We ran PBEsol on Ta2MnPd9 (I4/mmm) (I4/mmm order with 67% unlike pairs) (remark: not the ground state) and found that its net magnetic moment μ is 0.41 Bohr magnetons per atom.

We ran AK13 on CaNiF5 (Immm) and found that its net magnetic moment μ is 0.00 Bohr magnetons per atom.

We ran PBEsol+SOC on Fe3Ge2 (R-3m) (↑↑↓ spin order) (remark: doubtful) and found that its net magnetic moment μ is 0.20 Bohr magnetons per atom. Experimentally, Fe1.5Ge (alloy, Ni2In type, P63/mmc) has a saturation moment per atom of 0.84 μB.

We ran LDA on PuAl2 (Cmmm) and found that its net magnetic moment μ is 0.00 Bohr magnetons per atom.

When InMnGaH6 (P312) is calculated with HSE06, the net magnetic moment μ is 0.11 Bohr magnetons per atom.

We ran HSE06 on Hf2VTiO8 (C222) and found that its net magnetic moment μ is 0.08 Bohr magnetons per atom.

We ran PBEsol on MnFeSn2 (P4/mmm) (remark: not the ground state) and found that its net magnetic moment μ is 0.94 Bohr magnetons per atom.

When CrNi4Au3 (I4/mmm) (using the CrPt4Au3 cell parameters) is calculated with r2SCAN, the net magnetic moment μ is 0.87 Bohr magnetons per atom.